Calculated properties

Ni3In [P63/mmc], Ga substituting for In, 1 in 6
functional: HSE06
density of states within about 0.4 eV of the Fermi level: 0.277 states/eV per atom
spin polarisation near the Fermi level: -15.17 %
net spin moment of the cell: 12.24 μB
largest spin moment on one atom: 0.870 μB